Computed values

According to PBEsol, Cu-site Ir impurity at the edge dislocation (b = 1/2⟨110⟩) in Cu in Fm-3m, No. 225 (b = 1/2⟨110⟩, line direction ⟨112⟩, slip plane (111), defect spacing of 8.7 Å along the line) has an Ir nearest-neighbour distance at the dislocation core of 2.49 Å, a Löwdin atomic charge of Ir at the dislocation core of -0.46 e, a separation between the most favourable binding site and the centre of the dislocation core of 4.3 Å and an excess Voronoi volume of its most stable site in the clean dislocation core of 5.9 %. According to r2SCAN, Ir dissolved interstitially in a-SiCN:H with 39% H (q = +2, ensemble mean over amorphous models, lowest-energy site in each) (remark: this method missed its lab check; the glass is a bond-switching model) has a dNN of Ir of 1.58 Å. At the r2SCAN level, an extra Ir atom in amorphous HfO2 (charge 0, mean over cells' lowest sites) (remark: this method missed its lab check; a learned potential made the glass) shows a dNN of Ir of 2.02 Å. According to r2SCAN, amorphous Si3N4 with one added Ir atom (q = -1, ensemble mean over amorphous models, lowest-energy site in each) (remark: this method missed its lab check; a learned potential made the glass; the guest binds to a flaw of the glass in some cells) has a dNN of Ir of 2.08 Å.